DFT results

Task: estimate the r2SCAN+rVV10 + harmonic transition-state theory on rescaled r2SCAN geometries and vibrations result for interstitial H (Hᵢ) diffusion in TiTaN₂ (I4₁/amd, No. 141) (excluding tunneling effects, slowest principal axis of D, parallel to [001]) (remark: not checked against measurements; the real crystal is probably full of vacancies, unlike this ideal one; most of the impurity would be trapped at vacancies, so a measured diffusivity would be lower).
Answer: log10 of the diffusivity in m²/s (100 °C) -19.6, log10 of the diffusivity in m²/s (400 °C) -13.5, log10 of the diffusivity in m²/s (800 °C) -10.6, activation energy of diffusion (Arrhenius slope at 400 °C) 1.03 eV and log10 of the diffusion prefactor D0 in m²/s (400 °C) -5.8

Task: estimate the r2SCAN+rVV10 + harmonic transition-state theory on rescaled r2SCAN geometries and vibrations result for interstitial P (Pᵢ) diffusion in NbSi₂ (P6₂22, No. 180) (phosphorus substitutes for and ejects a lattice silicon atom during migration, within the (001) plane, where diffusion is slowest) (remark: not checked against measurements; one saddle of the network is mostly a move of host atoms, with an assumed prefactor; most of the impurity would be trapped at vacancies, so a measured diffusivity would be lower).
Answer: log10 of the diffusivity in m²/s (100 °C) -19.0, log10 of the diffusivity in m²/s (400 °C) -13.2, log10 of the diffusivity in m²/s (800 °C) -10.6, activation energy of diffusion (Arrhenius slope at 400 °C) 0.94 eV and log10 of the diffusion prefactor D0 in m²/s (400 °C) -6.2

Task: estimate the PBEsol + harmonic transition-state theory on rescaled r2SCAN geometries and vibrations result for interstitial Cl (Clᵢ) diffusion in NbAl₃ (I4/mmm, No. 139) (along the fastest diffusion direction, in the (001) plane) (remark: not checked against measurements; most of the impurity would be trapped at vacancies, so a measured diffusivity would be lower).
Answer: log10 of the diffusivity in m²/s (100 °C) -16.3, log10 of the diffusivity in m²/s (400 °C) -12.1, log10 of the diffusivity in m²/s (800 °C) -10.2, activation energy of diffusion (Arrhenius slope at 400 °C) 0.70 eV and log10 of the diffusion prefactor D0 in m²/s (400 °C) -6.9

Q: What does r2SCAN + harmonic transition-state theory give for Ar migration by the interstitial mechanism in ScAl (Pm-3m) (remark: not checked against measurements; the whole cell distorts at a saddle, so it may depend much on the cell's size; most of the impurity would be trapped at vacancies, so a measured diffusivity would be lower)?
A: The log10 of the diffusivity in m²/s (100 °C) is -15.8, the log10 of the diffusivity in m²/s (400 °C) is -11.5, the log10 of the diffusivity in m²/s (800 °C) is -9.4, the activation energy of diffusion (Arrhenius slope at 400 °C) is 0.72 eV and the log10 of the diffusion prefactor D0 in m²/s (400 °C) is -6.0.

Task: estimate the PBEsol + harmonic transition-state theory on rescaled r2SCAN geometries and vibrations result for interstitial Cl (Clᵢ) diffusion in Ti₂N (P4₂/mnm, No. 136) (parallel to [001], the direction of highest diffusivity, at equilibrium Cl replaces one N and pushes it off its site) (remark: not checked against measurements; the lowest interstitial has a host atom off its site, which may take a high barrier to reach; in the undisturbed crystal it would dissolve less, bind to vacancies more strongly and perhaps move faster; one saddle of the network is mostly a move of host atoms, with an assumed prefactor; reaching this path from the most stable site may cost more).
Answer: log10 of the diffusivity in m²/s (100 °C) -12.0, log10 of the diffusivity in m²/s (400 °C) -9.9, log10 of the diffusivity in m²/s (800 °C) -8.9, activation energy of diffusion (Arrhenius slope at 400 °C) 0.35 eV and log10 of the diffusion prefactor D0 in m²/s (400 °C) -7.3

Q: What does RPBE + harmonic transition-state theory on rescaled r2SCAN geometries and vibrations give for interstitial Br (Brᵢ) diffusion in Ni₂Si (Pnma, No. 62) (parallel to [001], the direction of highest diffusivity, at equilibrium Br replaces one Si and pushes it off its site) (remark: not checked against measurements; the whole cell distorts with the interstitial, so it may depend much on the cell's size; the small cell strains the interstitial, raising its energy; the small cell strains the saddle, raising its energy; the whole cell distorts at a saddle, so it may depend much on the cell's size; one saddle of the network is mostly a move of host atoms, with an assumed prefactor; an unconverged hop may be higher; a lower path may have been missed; most of the impurity would be trapped at vacancies, so a measured diffusivity would be lower)?
A: The log10 of the diffusivity in m²/s (100 °C) is -17.7, the log10 of the diffusivity in m²/s (400 °C) is -13.0, the log10 of the diffusivity in m²/s (800 °C) is -10.8, the activation energy of diffusion (Arrhenius slope at 400 °C) is 0.78 eV and the log10 of the diffusion prefactor D0 in m²/s (400 °C) is -7.1.

Q: What does PBEsol + harmonic transition-state theory on rescaled r2SCAN geometries and vibrations give for interstitial F (Fᵢ) diffusion in NbB₂ (P6/mmm, No. 191) (along the fastest diffusion direction, in the (001) plane) (remark: not checked against measurements; the real crystal is probably full of vacancies, unlike this ideal one; most of the impurity would be trapped at vacancies, so a measured diffusivity would be lower)?
A: The log10 of the diffusivity in m²/s (100 °C) is -13.3, the log10 of the diffusivity in m²/s (400 °C) is -10.5, the log10 of the diffusivity in m²/s (800 °C) is -9.1, the activation energy of diffusion (Arrhenius slope at 400 °C) is 0.47 eV and the log10 of the diffusion prefactor D0 in m²/s (400 °C) is -6.9.

Q: What does RPBE + harmonic transition-state theory on rescaled r2SCAN geometries and vibrations give for interstitial C (Cᵢ) diffusion in Os (P6₃/mmc, No. 194) (slowest axis, ∥ (001) plane) (remark: the same calculation in r2SCAN missed its lab check on diffusivities)?
A: The log10 of the diffusivity in m²/s (100 °C) is -27.5, the log10 of the diffusivity in m²/s (400 °C) is -18.0, the log10 of the diffusivity in m²/s (800 °C) is -13.5, the activation energy of diffusion (Arrhenius slope at 400 °C) is 1.58 eV and the log10 of the diffusion prefactor D0 in m²/s (400 °C) is -6.1.

Q: What does r2SCAN + harmonic transition-state theory give for interstitial P (Pᵢ) diffusion in W (Pm-3n, No. 223) (remark: not checked against measurements; most of the impurity would be trapped at vacancies, so a measured diffusivity would be lower)?
A: The log10 of the diffusivity in m²/s (100 °C) is -11.9, the log10 of the diffusivity in m²/s (400 °C) is -9.3, the log10 of the diffusivity in m²/s (800 °C) is -8.1, the activation energy of diffusion (Arrhenius slope at 400 °C) is 0.44 eV and the log10 of the diffusion prefactor D0 in m²/s (400 °C) is -6.1.

Task: estimate the PBEsol + harmonic transition-state theory on rescaled r2SCAN geometries and vibrations result for an additional C atom in a-W₂C (average over structural realizations, tunnelling omitted) (remark: not checked against measurements; an unconverged hop may be higher; mostly host atoms move at a saddle, so the prefactor is poor; exchange with the host's own atoms wasn't searched, and may be easier; for H in metallic glasses such barriers are mostly above the measured ones; a learned potential made the glass; may be off by several orders of magnitude).
Answer: log10 of the diffusivity in m²/s (25 °C) -48.5, log10 of the diffusivity in m²/s (100 °C) -40.0 and log10 of the diffusivity in m²/s (400 °C) -25.0

Q: What does PBEsol + harmonic transition-state theory on rescaled r2SCAN geometries and vibrations give for interstitial N (Nᵢ) diffusion in Mo₂C (Pbcn, No. 60) (N on the C site with that C atom displaced, slowest direction, along [100]) (remark: not checked against measurements; the lowest interstitial has a host atom off its site, which may take a high barrier to reach; in the undisturbed crystal it would dissolve less, bind to vacancies more strongly and perhaps move faster; one saddle of the network is mostly a move of host atoms, with an assumed prefactor; most of the impurity would be trapped at vacancies, so a measured diffusivity would be lower; reaching this path from the most stable site may cost more)?
A: The log10 of the diffusivity in m²/s (100 °C) is -45.1, the log10 of the diffusivity in m²/s (400 °C) is -28.1, the log10 of the diffusivity in m²/s (800 °C) is -20.2, the activation energy of diffusion (Arrhenius slope at 400 °C) is 2.82 eV and the log10 of the diffusion prefactor D0 in m²/s (400 °C) is -7.0.

Q: What does PBEsol + harmonic transition-state theory on rescaled r2SCAN geometries and vibrations give for Ar migration by the interstitial mechanism in TiAl3 (I4/mmm) (at rest Ar takes a site of Al and pushes that atom out, in the fastest direction, within the (001) plane) (remark: not checked against measurements; the lowest interstitial has a host atom off its site, which may take a high barrier to reach; in the undisturbed crystal it would dissolve less, bind to vacancies much more strongly and perhaps move faster; one saddle of the network is mostly a move of host atoms, with an assumed prefactor; most of the impurity would be trapped at vacancies, so a measured diffusivity would be lower; reaching this path from the most stable site may cost more)?
A: The log10 of the diffusivity in m²/s (100 °C) is -21.6, the log10 of the diffusivity in m²/s (400 °C) is -15.0, the log10 of the diffusivity in m²/s (800 °C) is -12.0, the activation energy of diffusion (Arrhenius slope at 400 °C) is 1.09 eV and the log10 of the diffusion prefactor D0 in m²/s (400 °C) is -6.9.

Q: What does PBEsol + harmonic transition-state theory on rescaled r2SCAN geometries and vibrations give for interstitial O (Oᵢ) diffusion in TaSi₂ (P6₂22, No. 180) (direction of minimum diffusion coefficient: [001]) (remark: not checked against measurements; reaching this path from the most stable site may cost more)?
A: The log10 of the diffusivity in m²/s (100 °C) is -14.9, the log10 of the diffusivity in m²/s (400 °C) is -11.3, the log10 of the diffusivity in m²/s (800 °C) is -9.6, the activation energy of diffusion (Arrhenius slope at 400 °C) is 0.60 eV and the log10 of the diffusion prefactor D0 in m²/s (400 °C) is -6.8.

Q: What does RPBE + harmonic transition-state theory on rescaled r2SCAN geometries and vibrations give for interstitial O (Oᵢ) diffusion in MoP (P-6m2, No. 187) (slowest diffusion direction, almost isotropic) (remark: not checked against measurements)?
A: The log10 of the diffusivity in m²/s (100 °C) is -34.3, the log10 of the diffusivity in m²/s (400 °C) is -21.5, the log10 of the diffusivity in m²/s (800 °C) is -15.6, the activation energy of diffusion (Arrhenius slope at 400 °C) is 2.12 eV and the log10 of the diffusion prefactor D0 in m²/s (400 °C) is -5.6.

Q: What does PBEsol + harmonic transition-state theory on rescaled r2SCAN geometries and vibrations give for an additional F atom in a-W₂C (average over structural realizations, tunnelling omitted) (remark: not checked against measurements; the glass itself settled at a site, which makes this unsure; a most stable site has a host atom moved to another place, and a lower one may have been missed; the search's rougher settings may have chosen the wrong site or path; the chain of hops may not join up in DFT; an unconverged hop may be higher; for H in metallic glasses such barriers are mostly above the measured ones; a learned potential made the glass; may be off by several orders of magnitude)?
A: The log10 of the diffusivity in m²/s (25 °C) is -53.7, the log10 of the diffusivity in m²/s (100 °C) is -44.3 and the log10 of the diffusivity in m²/s (400 °C) is -27.6.

Task: estimate the r2SCAN + harmonic transition-state theory result for Br migration by the interstitial mechanism in TiSi2 (Cmcm) (at rest Br takes a site of Si and pushes that atom out, in the slowest direction, along [010]) (remark: not checked against measurements; the lowest interstitial has a host atom off its site, which may take a high barrier to reach; the small cell strains the saddle, raising its energy; the barrier for three-dimensional diffusion is at rougher settings; one hop wasn't confirmed by a DFT saddle, so a barrier may be higher; a lower path may have been missed; most of the impurity would be trapped at vacancies, so a measured diffusivity would be lower; reaching this path from the most stable site may cost more).
Answer: log10 of the diffusivity in m²/s (100 °C) -35.6, log10 of the diffusivity in m²/s (400 °C) -22.8, log10 of the diffusivity in m²/s (800 °C) -16.9, activation energy of diffusion (Arrhenius slope at 400 °C) 2.12 eV and log10 of the diffusion prefactor D0 in m²/s (400 °C) -6.9

Task: estimate the r2SCAN + harmonic transition-state theory result for interstitial Cl (Clᵢ) diffusion in Ti (P6₃/mmc, No. 194) (direction of minimum diffusion coefficient: [001]) (remark: not checked against measurements).
Answer: log10 of the diffusivity in m²/s (100 °C) -26.9, log10 of the diffusivity in m²/s (400 °C) -17.5, log10 of the diffusivity in m²/s (800 °C) -13.1, activation energy of diffusion (Arrhenius slope at 400 °C) 1.57 eV and log10 of the diffusion prefactor D0 in m²/s (400 °C) -5.7

Task: estimate the RPBE + harmonic transition-state theory on rescaled r2SCAN geometries and vibrations result for C migration by the interstitial mechanism in Ti5Si3 (P63/mcm) (in the slowest direction, within the (001) plane) (remark: not checked against measurements; a lower path may have been missed).
Answer: log10 of the diffusivity in m²/s (100 °C) -53.9, log10 of the diffusivity in m²/s (400 °C) -32.3, log10 of the diffusivity in m²/s (800 °C) -22.3, activation energy of diffusion (Arrhenius slope at 400 °C) 3.59 eV and log10 of the diffusion prefactor D0 in m²/s (400 °C) -5.4

Task: estimate the PBEsol + harmonic transition-state theory result for an additional O atom in a-VN (begun with parallel moments, mean over cells, no tunneling) (remark: not checked against measurements; a most stable site has a host atom moved to another place, and a lower one may have been missed; the magnetic state may change with the impurity at a site; the glass itself settled at a site, which makes this unsure; mostly host atoms move at a saddle, so the prefactor is poor; leaves out a cell with no converged saddle; for H in metallic glasses such barriers are mostly above the measured ones; a learned potential made the glass; may be off by several orders of magnitude).
Answer: log10 of the diffusivity in m²/s (25 °C) -53.5, log10 of the diffusivity in m²/s (100 °C) -44.0 and log10 of the diffusivity in m²/s (400 °C) -27.3

Q: What does r2SCAN + harmonic transition-state theory give for an extra N atom in amorphous W4N (mean over cells, no tunneling) (remark: not checked against measurements; the glass itself settled at a site, which makes this unsure; the glass itself settled at a saddle, which makes this unsure; exchange with the host's own atoms wasn't searched, and may be easier; for H in metallic glasses such barriers are mostly above the measured ones; a learned potential made the glass; may be off by several orders of magnitude)?
A: The log10 of the diffusivity in m²/s (25 °C) is -43.0, the log10 of the diffusivity in m²/s (100 °C) is -35.6 and the log10 of the diffusivity in m²/s (400 °C) is -22.6.